At the PBE level, the (11-20) surface of TaW2N3 in P-6m2 (8.7 Å film) shows a surface formation energy of 1.89 J m-2.
At the PBE level, rhombohedral ordered Hf0.5Zr0.5C(10-10) surface in R-3m (5.7 Å slab) shows a surface formation energy of 3.70 J m-2.
At the MACE-MPA-0 (machine-learned potential) level, cubic NbNiSi(110) surface in F-43m (5.9 Å slab) shows a surface formation energy of 2.04 J m-2.
According to PBEsol, monoclinic InScO3(001) surface in C2/m (13.1 Å slab) has a surface formation energy of 0.80 J m-2.
According to r2SCAN, B20 CoSi(001) surface (8.8 Å slab) (remark: doubtful: it includes the strain energy of another functional's geometry) has a surface formation energy of 2.08 J m-2.
According to revPBE, the (010) surface of Cs2AgCuO2 in C2/m (11.8 Å film) (remark: doubtful: it includes the strain energy of another functional's geometry) has a surface formation energy of 0.21 J m-2.
According to SevenNet-0 (machine-learned potential), orthorhombic perovskite CaMnO3(100) surface (7.9 Å slab) (remark: not the ground state) has a surface formation energy of 0.94 J m-2.
At the PBE level, tetragonal Fe2NiNO(110) surface in I4mm (7.9 Å slab) shows a surface formation energy of 0.84 J m-2.
At the PBEsol level, hexagonal Mg3Au(0001) surface in P63/mmc (17.0 Å slab) shows a surface formation energy of 0.98 J m-2.
At the MACE-MPA-0 (machine-learned potential) level, the (010) surface of LiBi2 in Cmcm (15.3 Å film) shows a surface formation energy of 0.44 J m-2.
According to SevenNet-0 (machine-learned potential), orthorhombic AlNbO4(010) surface in Pbcn (11.3 Å slab) has a surface formation energy of 0.96 J m-2.
At the PET-OMat-S (machine-learned potential) level, the (11-20) surface of PbSiC2 in P3m1 (6.8 Å film) shows a surface formation energy of 0.97 J m-2.